Calculated properties

Crystal	System	Method	Remark	⟨d⟩ of the stretching bonds [Å]	Cartesian interatomic force constant along the bond [eV/Å²]
α-cristobalite SiO2(101) with 4.9 single silanols per nm²	band of the Hf-O stretch of O bonded to Hf and Sn (one mode per cell) at the reacting site after the step Sn-O-H* + HfCl4 → Sn-O-HfCl3* + HCl (earlier: SnCl4 binds at O-H and loses Cl as HCl, then H2O replaces the grafted group's Cl with OH, releasing HCl (three times)), 1.6 nm² cell	r2SCAN+rVV10	the product may have lower forms	1.978	15.9